Calculated properties

formula, symmetry, system, theory, remark, result
reaction of Ta(NH2)2Br3 with NH3 to form Ta(NH2)3Br2 and HBr in the gas phase, -, -, r2SCAN-D4//ωB97X-D3(BJ), the same calculation in ωB97M-V missed its lab check on transition metals' reaction enthalpies, reaction enthalpy at 298 K 53.9 kJ/mol
unsupported 2-cation-layer (010) slab cleaved from ferroelectric o-ZrO2 (Pca21), -, "top and bottom surfaces each losing 2 O per 27 Å² cell and gaining 2 F per O lost, polar direction c", LDA on r2SCAN+rVV10 geometries, not checked against measurements; the bare film is only metastable; it may have no barrier to the lower form; only metastable, "energy change from the bare film (per O replaced by 2 F, taking up HF and giving off H2O, negative if favorable) -2.295 eV"
densified glassy SiO2 with a single Co interstitial, -, "charge state q = 0, lowest-energy site per supercell, averaged over supercells", PBEsol on r2SCAN geometries, not checked against measurements; the glass is a bond-switching model, solution energy (against bulk Co) 4.04 eV; solution energy (against a free Co atom) -1.78 eV
"amorphous multicomponent oxide with In, Ga and Zn cations in a mole ratio of 2:1:3", -, "Zn atom (bonded to 4 O at 1.99 to 2.10 Å), sample 6, generated by quenching, no defect introduced", r2SCAN with semicore states, such values missed their lab check; a learned potential made the glass, quadrupole coupling C_Q of ⁶⁷Zn -22.1 MHz
clean rutile SnO2(110) slab, -, "ordered monolayer of the thiol C12H23F3S (R-SH → RS* + H*, R = 12,12,12-trifluorododecyl, H* on a surface anion), surface density 4.66 molecules per nm², 2 in each cell", rev-vdW-DF2, not checked against measurements; sensitive to the slab's thickness, "reaction energy per molecule (from the uncoated surface and the gas, negative if favourable) -2.09 eV; reaction energy per area (from the uncoated surface and the gas, negative if favourable) -9.8 eV/nm²"
tetragonal GeO2, -, "copper-on-germanium substitution (Cu(Ge)), charge 0, spin 3/2, about Cs symmetry, nucleus: Cu with 6 O at 1.90 to 1.98 Å, part of the defect and with the most spin", DFT-HSE06, "transition-metal guests' couplings missed their lab check; much of the isotropic part may be the PAW potential's error; the orbital term is left out, and may be large", isotropic ⁶³Cu hyperfine coupling a -199 MHz
3C-SiC, "F-43m, cubic", "interstitial copper (Cu(i)), defect charge of +1", HSE06 (partly with r2SCAN force constants) + T-matrix, not checked against measurements; the defect's scattering is probably a little low; a charged defect's resonance can depend on the cell's size, "lowest resonant phonon-scattering frequency (sharp or broad, from the scattering phase shifts) 4.9 THz"
clean (110) surface of molybdenum, -, "C atom (bonded to H, O and 2 C; one of 4 alike) of intact adsorbed Hf(OiPr)4, areal coverage of 0.65 per square nanometer", RPBE ΔSCF on r2SCAN+rVV10 geometries, "its lab check passed, but had no case like this", "core-level C 1s binding energy (from the Fermi level, calibrated to one measured line) 286.34 eV"
AlN(10-10) (clean surface), -, "surface Al atom (bonded to 3 N, and to O of the adsorbate; level with the adsorbate-free surface's top heavy atom; Al-N 1.87 to 1.90 Å, Al-adsorbate O 1.88 Å; one of 3 alike) beside intact adsorbed W(CO)6, areal coverage of 1.08 per square nanometer", HSE06 ΔSCF on r2SCAN+rVV10 geometries, "its lab check passed, but had no case like this; its calibration, in a metal, may not carry over; at best metastable, as a reacted form is lower; a bond of the surface opens", "core-level Al 2p3/2 binding energy (from the vacuum level of the adsorbate-free surface, calibrated to one measured line) 78.77 eV"
Y2Si2O7 (amorphous), -, "reaction Si-O + NH3 → Si-NH2 + H-O of one molecule with one Si-O bond, typical-bond average, N = 3", r2SCAN on r2SCAN+rVV10 geometries, "barely checked against measurements; a learned potential made the glass; probably about 0.2 eV too low, to judge by coupled cluster on molecules; the search is unsure in glasses with a metal; at some sites a higher saddle may lie on the way; at some sites it includes the molecule's move from another atom, where it may react more easily; at some sites the H passes by way of another atom", activation barrier (from the molecule's lowest state beside the bond) 1.07 eV
the reaction SiH3CH3* → CH3* + SiH3* on Si-terminated C54-TiSi2(111) precovered with 5.9 I per nm², -, 1.36 nm² cell, rev-vdW-DF2, this method missed its lab check on clean surfaces' barriers; the layer has a lower arrangement that the search missed; DFT didn't follow the whole path; it binds differently on the clean surface, "energy of the transition state less that on the clean surface, both relative to the gas 0.87 eV"
Si at the coincidence interface of Cu(001) with TiN(001), -, "one solute atom per 0.83 nm², matched at 13:9 surface cells, rotated by 33.7°, TiN strained by 1.5% and 1.5%", RPBE, "not checked against measurements; an idealized interface, with no sites tried inside the TiN", segregation energy from a substitutional site in bulk Cu (negative if bound) (most stable site) -0.34 eV
gaseous VCl3(OtBu), -, name: (tert-butoxo)trichlorovanadium, ωB97X-D3(BJ), -, shortest V-Cl distance (center to ligand) 2.140 Å; longest V-Cl distance (center to ligand) 2.158 Å; V-O distance 1.687 Å; smallest Cl-V-Cl angle 105 degrees; largest Cl-V-Cl angle 110 degrees; smallest Cl-V-O angle 106 degrees
zircon (ZrSiO4), -, "nitrogen–phosphorus complex (N(O)–P(Si)), charge -1, spin 1/2, about C1 symmetry, nucleus: O with 1 Si at 1.61 Å and 2 Zr at 2.19 to 2.22 Å, 2.22 Å from the atom with the most spin", DFT-HSE06, "this charge is never the stable one; the sign means little, as η is near 1", quadrupole coupling eQVzz/h of ¹⁷O -2.74 MHz; field-gradient asymmetry η 0.95
zinc-blende GaP, -, "silicon–tellurium complex (Si(Ga)–Te(P)), charge +1, spin 1/2, about C3v symmetry, nucleus: Ga with 4 P at 2.35 to 2.37 Å, 3.35 Å from the atom with the most spin, mean of 3 alike", r2SCAN on HSE06 geometries, this charge is never the stable one, net spin on the atom (in its Voronoi cell) 0.021 electrons
non-crystalline In-Ga oxide of metal composition In:Ga = 2:1, -, "O atom (neighbours Ga at 1.84 Å (which has 4 O), In at 2.18 Å (6 O), In at 2.26 Å (5 O); 2.58 Å from the defect) at interstitial H (charge -1; as H on metal; nearest metals Ga at 1.6 Å, In at 2.5 Å, In at 2.8 Å, In at 3.0 Å and Ga at 3.2 Å)", HSE06 ΔSCF on r2SCAN geometries, "not checked against measurements; a learned potential made the glass; usually not the lowest form at this charge; without the cell's charged background, about 0.2 eV higher per unit of positive charge", core-level O 1s binding-energy shift (relative to its element's mean in the defect-free film) 0.08 eV